Computed values

r2SCAN run on AgMoO2(PO4) (P2_1/c) finished: effective mass of electrons at an angle of 2° to the crystallographic a axis = 3.8 m₀, b-axis electron effective mass = 14 m₀, electron effective mass at 2° from c* = 22 m₀
r2SCAN+U run on Mo3(PO4)4 (P2_1/c) finished: effective mass of electrons at an angle of 6° to the crystallographic a axis = 17 m₀
r2SCAN+rVV10 run on eriochalcite (CuCl2·2H2O) finished: electron effective mass me* along the c direction = 22 m₀, effective electron mass in the a direction = 32 m₀
r2SCAN run on SrBi6V4O20 (P-1) finished: electron effective mass along a direction 14° from [10−1] = 1.7 m₀, effective electron mass along a direction 16° from [010] = 5.5 m₀, electron mass in a direction 23° away from the perpendicular to the b–c plane = 6.8 m₀
r2SCAN run on LaAlO3 (P-1) finished: effective mass of electrons at an angle of 9° to the crystallographic a axis = 0.55 m₀, electron effective mass at 4° from c* = 0.60 m₀, effective electron mass along a direction 8° from [010] = 0.66 m₀
r2SCAN+U run on SrCoO3 (C2/c) finished: electron effective mass along a direction 14° from [001] = 9.8 m₀, b-axis electron effective mass = 26 m₀, electron mass in a direction 14° away from the perpendicular to the b–c plane = 29 m₀
r2SCAN+rVV10 run on RbInSb (C2/m) finished: electron effective mass perpendicular to the bc plane = 0.13 m₀, b-axis electron effective mass = 0.13 m₀, electron effective mass me* along the c direction = 0.29 m₀
r2SCAN run on Pr4O4S3 (Amm2) finished: effective electron mass in the a direction = 0.19 m₀, b-axis electron effective mass = 1.4 m₀, electron effective mass me* along the c direction = 2.8 m₀
r2SCAN+rVV10 run on C6H16Cl2N4O10 (P21/c) finished: electron mass in a direction 17° away from the perpendicular to the b–c plane = 3.3 m₀, b-axis electron effective mass = 3.7 m₀, electron effective mass along a direction 17° from [001] = 34 m₀
r2SCAN run on ordered Mg0.5Cd0.5S (P3m1) finished: ab-plane effective electron mass = 0.22 m₀, electron effective mass me* along the c direction = 0.19 m₀
r2SCAN run on CuMgGe2O6 (C2/c) finished: electron effective mass at 5° from c* = 14 m₀, b-axis electron effective mass = 32 m₀
r2SCAN+rVV10 run on ordered ZrI1.5Cl1.5 (Amm2) finished: b-axis electron effective mass = 1.1 m₀, electron effective mass me* along the c direction = 2.7 m₀, effective electron mass in the a direction = 7.0 m₀
r2SCAN run on CuCmS2 (P21/c) finished: b-axis electron effective mass = 0.55 m₀, electron effective mass at 16° from c* = 0.56 m₀, effective mass of electrons at an angle of 16° to the crystallographic a axis = 2.1 m₀
r2SCAN run on K2TeF7 (C2/c) finished: b-axis electron effective mass = 7.4 m₀, electron mass in a direction 19° away from the perpendicular to the b–c plane = 24 m₀
r2SCAN+U run on Li3NiMn3O8 (P-1) finished: electron effective mass at 24° from c* = 0.92 m₀, effective mass of electrons at an angle of 4° to the crystallographic a axis = 1.4 m₀, electron effective mass along a direction 13° from [1−11] = 1.6 m₀
r2SCAN+U run on MgMo2O2(PO4)2 (P1) finished: effective mass of electrons in the [011] direction = 0.54 m₀
r2SCAN+rVV10 run on RbLi2YCl6 (R-3) finished: ab-plane effective electron mass = 2.4 m₀, electron effective mass me* along the c direction = 21 m₀
r2SCAN run on Ca3Cu2O4Cl2 (I4/mmm) finished: ab-plane effective electron mass = 0.73 m₀
r2SCAN+rVV10 run on PdN2F2 (C2/m) finished: b-axis electron effective mass = 5.9 m₀, effective electron mass in the a direction = 15 m₀
r2SCAN+U run on Li4CoPdO6 (C2) finished: electron effective mass along a direction 4° from [101] = 16 m₀, b-axis electron effective mass = 16 m₀, electron effective mass along a direction 4° from [10−1] = 23 m₀
r2SCAN+U run on Rb3Li2UBr9 (P-3m1) finished: ab-plane effective electron mass = 5.8 m₀, electron effective mass me* along the c direction = 17 m₀
r2SCAN run on Ba2CdSi2O7 (P-42_1m) finished: ab-plane effective electron mass = 0.45 m₀, electron effective mass me* along the c direction = 0.60 m₀
r2SCAN+rVV10 run on CsGd2Ag3Te5 (Cmcm) finished: effective electron mass in the a direction = 0.37 m₀, b-axis electron effective mass = 12 m₀, electron effective mass me* along the c direction = 13 m₀
r2SCAN+rVV10 run on C30H36S4 (P-1) finished: b-axis electron effective mass = 5.0 m₀, electron mass in a direction 16° away from the perpendicular to the b–c plane = 11 m₀
r2SCAN+U run on CoTaNbO6 (P4_2nm) finished: ab-plane effective electron mass = 5.0 m₀, electron effective mass me* along the c direction = 1.1 m₀
r2SCAN+rVV10 run on Sr5P4 (Cmce) finished: electron effective mass me* along the c direction = 0.72 m₀, b-axis electron effective mass = 0.90 m₀, effective electron mass in the a direction = 10 m₀
r2SCAN+U+rVV10 run on SrCdMn2Cl8 (P2/m) finished: electron effective mass along a direction 7° from [001] = 0.49 m₀, electron mass in a direction 7° away from the perpendicular to the b–c plane = 0.55 m₀, b-axis electron effective mass = 0.67 m₀
r2SCAN+U run on FeV5O12 (P1) finished: effective mass of electrons at an angle of 9° to the crystallographic a axis = 3.0 m₀, electron effective mass at 13° from c* = 5.7 m₀, effective mass of electrons (9° from the normal to the a–c plane) = 18 m₀
r2SCAN+rVV10 run on CdAt (P-3m1) finished: ab-plane effective electron mass = 0.15 m₀, electron effective mass me* along the c direction = 0.11 m₀
r2SCAN run on LaAg2O4 (C2/c) finished: electron effective mass along a direction 17° from [001] = 2.1 m₀, b-axis electron effective mass = 2.4 m₀, electron mass in a direction 17° away from the perpendicular to the b–c plane = 8.5 m₀
r2SCAN+rVV10 run on LaSeCl (Pnma) finished: b-axis electron effective mass = 0.58 m₀, effective electron mass in the a direction = 0.64 m₀, electron effective mass me* along the c direction = 0.77 m₀
r2SCAN+U run on K2CeAlSi4O12 (C2/c) finished: b-axis electron effective mass = 18 m₀